Simulation summary

r2SCAN+rVV10 run on orthorhombic (Pca2_1) Hf₀.₅Zr₀.₅O₂(001) ferroelectric capacitor with V-terminated VN(111) electrodes at zero bias, 8 cation planes thick, ordered alloy, rock-salt VN strained to fit the film, abrupt single-domain model, polarization counted from cubic fluorite, polarized from bottom to top, with one O moved from the film's outermost layer into the electrode at the bottom interface, one per 79 Å², neutral cell (remark: not checked against measurements; an electrode reconstructed; the defect may be spread over several sites) finished: post-relaxation distance from the vacant lattice site to the closest Zr = 2.07 Å, post-relaxation distance from the vacant lattice site to the closest V = 1.98 Å, post-relaxation distance from the vacant lattice site to the closest O = 2.66 Å, post-relaxation distance from the vacant lattice site to the closest N = 2.78 Å, post-relaxation distance from the vacant lattice site to the closest Hf = 2.90 Å, distance from the moved O to the nearest V after relaxation = 2.01 Å